1. Al3 As2 Sb1 (P3m1, trigonal), neutral vacancy on the antimony sublattice (site 2 of 2), periodic cell with 36 atoms: r²SCAN (remark: doubtful: the moment doesn't fit the electron count, so bands are partly filled on this k-mesh) computed width of the largest electronic gap close to E_F 0.709 eV, computed energy gap between occupied and unoccupied states 0.000 eV
2. K1 La1 S4 Si1 (P2₁/m, monoclinic), substitutional chlorine impurity at the sulfur site (site 3 of 3), 6.25% Cl substitution: r²SCAN a-axis length 6.676 Å, unit-cell parameter b 6.629 Å, c 8.644 Å, mean shortest interatomic distance from the doping site 2.262 Å, relative change in volume per atom 0.547 %
3. Pb4 S3 Te1 (Pm3̄m, cubic): MACE-MPA-0 (machine-learned potential) mean atomic volume 29.6 Å³ per atom
4. Ge7 Si3 (Cm, monoclinic), substitutional arsenic impurity at the silicon site (site 2 of 3), on 1 of 9 sublattice sites: GGA-PBE substitutional energy 0.43 eV